Computed values

Within DFT (PBE), Rb2AuSb [Cmcm] is found to have a magnetic moment of 0.0 μB/atom.

Ba2ScIrO6 [Fm-3m] was studied in DFT (r2SCAN), where its volume equals 14 Å³/atom.

Within DFT (r2SCAN), Np2In5Bi [Pbam] is found to have a density of 9.99 g/cm³, an energy above competing phases of -15 meV/atom, a cohesive energy of 3.28 eV/atom and a states at Fermi level of 0.52 per eV per atom.

As measured, TiO2 (phase not stated) has a formation enthalpy of -944.7 kJ/mol (298 K). Within DFT (r2SCAN), TiO2 [C2/m] is found to have a formation energy of -3.3 eV/atom.